| Compound | Symmetry | System | Theory | Remark | Result |
|---|---|---|---|---|---|
| amorphous indium gallium zinc oxide with In:Ga:Zn = 1:3:2 | - | - | HSE | a learned potential made the glass | In contribution to the valence band maximum 1 %; Ga contribution to the valence band maximum 1 %; Zn contribution to the valence band maximum 12 %; O contribution to the valence band maximum 85 % |
| aqueous Si-Si cleavage reaction between HF and the Si(SiH3)F2-SiH3 cluster model of silicon | - | extra explicit waters: 4, etchant: 1 M, mechanism: associative | B3LYP-D4/C-PCM | this method missed its lab check | increase in Gibbs energy at 25 °C across the pair of points setting the barrier in ωB97M-V 92.0 kJ/mol |
| decomposition step of surface-bound cyclic C(CH2CH3)CH2CH2CH2CH to cyclic C(CH2CH3)CH2CH2CHCH plus adsorbed H on Mo(110) | - | - | harmonic transition-state theory on rev-vdW-DF2 | this method missed its lab check on barriers | log10 of the forward rate constant in s⁻¹ at 200 °C 10.6; log10 of the forward rate constant in s⁻¹ at 300 °C 11.1; log10 of the forward rate constant in s⁻¹ at 400 °C 11.4; common logarithm of the rate constant of the back reaction in s⁻¹ per site, at 300 °C and unit coverages 5.1; log10 of the reactive sticking coefficient at 300 °C 0.0 |
| gaseous TiHF | - | name: fluorohydridotitanium | ωB97M-V//ωB97X-D3(BJ) | a ground state's spin is unsure; spin-contaminated | Ti 4s AO contribution to the excess-electron MO (optimized anion) 52 %; Ti 3d AO contribution to the excess-electron MO (optimized anion) 20 %; fraction of the excess-electron orbital not spanned by the occupied free-atom shells at the anion equilibrium geometry 25 %; √⟨r²⟩ of the excess-electron orbital at the anion's equilibrium structure 2.5 Å |
| amorphous In-Zn oxide (In:Zn = 1:5) | - | O atom (bonded to 4 Zn; 3.19 Å from the defect) at interstitial H (charge -1; as H on metal; nearest metals Zn at 1.7 Å, Zn at 1.9 Å, Zn at 2.3 Å, Zn at 2.6 Å and Zn at 3.1 Å) | r²SCAN | such values missed their lab check; a learned potential made the glass; usually not the lowest form at this charge | electric quadrupole coupling constant C_Q of the O-17 nucleus -2.01 MHz; electric field gradient asymmetry parameter 0.55 |
| aqueous SiCl2(OH)-Cl + H2O reaction (Si–Cl cleavage assisted by HF) | - | extra explicit waters: 3, etchant: 1 M, mechanism: associative | PBE0-D3(BJ)/SMD//B3LYP-D4 | this method missed its lab check; the change with temperature is unreliable | lg(k/s⁻¹) per bond from Eyring theory at 80 °C and c(etchant) = 1 mol/L 3.7 |
| lone Cu ad-atom directly on GaN(10-10), with no layer in between | - | - | GGA-PBEsol | the same calculation in r2SCAN+rVV10 missed its lab check on barriers | lowest hopping diffusion barrier 0.607 eV; surface migration energy by the hopping mechanism, second easiest direction 1.113 eV |
| ZrO2 | Pca2_1 | substitutional selenium impurity at the oxygen site, substitutional site 4a, first coordination shell 3 × Zr and 1 × O, average site-to-neighbour distance 2.23 Å | r²SCAN with HSE06 band edges | an unsure finite-size correction; the host's gap may be too narrow | (+4/+2) charge transition level above the VBM 1.38 eV; (+4/+2) charge transition level below the CBM 4.12 eV |
| sinoite (Si2N2O) | - | substitutional zinc impurity at the silicon site, total magnetic moment 2 μB for q = 0 and 1 μB for q = -1, metastable configuration at q = -1 | HSE | - | ΔQ (0/-1) 1.39 amu^½ Å; largest atomic displacement between the 0 and -1 charge states 0.13 Å |
| amorphous SiO2 with 4.1 OH/nm² | - | reaction Mo(cht)(CO)3 → Mo(cht)(CO)2* + CO (Mo(cht)(CO)3 = tricarbonyl(cycloheptatriene)molybdenum) at a full inhibitor layer of (dimethylamino)trimethylsilane (bound by SiMe3(NMe2) + H* → SiC3H9* + C2H7N; 2.8 per nm²), 1.45 nm² periodic slab model | r²SCAN+rVV10 | not checked against measurements; one patch of a glass that a learned potential made; the slab has a lower form | reaction energy between isolated reactants and isolated products 1.59 eV |
| protonolysis channel of the gas-phase Rh(CH2CHCH2)3 + (CH3)3CNH2 reaction leading to Rh((CH3)3CNH)(CH2CHCH2)2 + CH3CHCH2 | - | - | ωB97X-D3(BJ) | - | distance between the Rh and C atoms of the reacting bond in the first reactant 2.13 Å; Rh-C Mayer BO (reacting bond, reactant 1) 1.77; Rh Hirshfeld charge (first reactant) 0.39 e; H–N interatomic distance for the bond undergoing reaction in the second reactant 1.02 Å; H–N Mayer bond order in the second reactant (reacting bond) 0.99 |
| initially bare amorphous HfO2, after adsorbing 7.5 HCl per nm² | - | 1.20 nm² cell | r²SCAN+rVV10 | a rebuilt layer, which a real surface needn't reach; one patch of a glass that a learned potential made | mean QTAIM (Bader) atomic charge in the starting surface, surface Hf subsequently bonded to 1 added Cl 2.67 e; Q_Bader (mean, after modification) of surface Hf bonded to 1 added Cl 2.69 e; ⟨d(Hf–O)⟩ of the intact back bonds before modification for surface Hf bonded to 1 of the added Cl atoms 2.138 Å; mean d(Hf–O) of intact back bonds, post-modification, surface Hf with 1 added Cl 2.143 Å |